## SiO2/Si(001) (model 2), O atom (bonded to 2 Si at 1.62 to 1.63 Å with an angle of 149°; 5.1 Å into the amorphous SiO2 from the interface) in a stack
r2SCAN ΔSCF on HSE06 geometries results
remark: atoms' shifts narrowly missed their lab check; one small model of the interface
ΔBE(O 1s) vs. the amorphous SiO2 interior mean: 0.05 eV

## 6-atom tungsten nucleus on the clean α-Al2O3(0001) surface, lowest-energy structure found, unreacted with the surface
rev-vdW-DF2 results
remark: the same calculation in r2SCAN+rVV10 missed its lab check
per-atom dissociation energy of the supported cluster into isolated adatoms: 3.46 eV
E_(N−1) + E1 − EN (adsorbed clusters and isolated adatom): 4.32 eV
ΔE per atom relative to bulk metal: 2.75 eV
average binding energy per atom of the supported cluster, free-atom reference (positive = bound): 5.98 eV
dissociation energy into adsorbed 4-atom and 2-atom clusters: 4.81 eV
dissociation energy into adsorbed 3-atom and 3-atom clusters: 4.74 eV